Simulation summary

With DFT (PBE), we obtain for HfZr2NbO8 (space group I-4) (-3% uniaxial strain along [001]) a mean ε<sub>trans</sub> of 0.331 %. With DFT (PBE), we obtain for CuAu-ordered Ga<sub>2</sub>AsSb (space group P-4m2) (+1% uniaxial strain parallel to [001]) a mean ε<sub>trans</sub> of -0.292 %.